Simulation summary

With DFT (r2SCAN), we obtain for Er4 Rh7 Sb6 (Im-3m, #229) a pressure derivative of the highest mode frequency of 2.9 cm-1/GPa, a Gruneisen parameter of the highest phonon mode of 1.83, a γ_min for phonon modes with ω ≥ 50 cm-1 of 1.3 and a B0 of 136 GPa. With DFT (r2SCAN), we obtain for dugganite-type Pb3Zn3V2TeO14 a pressure derivative of the highest mode frequency of -0.1 cm-1/GPa, a Gruneisen parameter of the highest phonon mode of 0.00, a γ_min for phonon modes with ω ≥ 50 cm-1 of -2.2 and a B0 of 66 GPa. With r²SCAN+rVV10, we obtain for anti-CdCl2-type Y2C a pressure derivative of the highest mode frequency of 6.3 cm-1/GPa, a Gruneisen parameter of the highest phonon mode of 1.07, a γ_min for phonon modes with ω ≥ 50 cm-1 of 0.7 and a B0 of 65 GPa. Calculations on As2 Ca1 Zn2 (P-3m1, #164) with DFT (r2SCAN) yield a pressure derivative of the highest mode frequency of 4.2 cm-1/GPa, a Gruneisen parameter of the highest phonon mode of 1.26, a γ_min for phonon modes with ω ≥ 50 cm-1 of 1.1 and a B0 of 65 GPa.